orthorhombic intermetallic Ta11W in Cmmm, no. 65, +1.5% isotropic strain within the (001) plane; EAM (force field); E_strain 6.011 meV atom⁻¹; half-trace of the in-plane stress tensor (compression negative) 3.622 GPa
tetragonal LiZn2GaS4 (lithium zinc gallium sulfide) in I-42m, no. 121, -2.4% isotropic strain within the (100) plane; r2SCAN+D3(BJ); calculated band-gap energy 3.12 eV
trigonal LaMnSbO6 in P312, no. 149; HSE; calculated band-gap energy 4.11 eV
Ni7Cu2 in P-62m; GGA-PBEsol; vt (polycrystal) 2.642 km s⁻¹; θD from elastic constants 402.4 K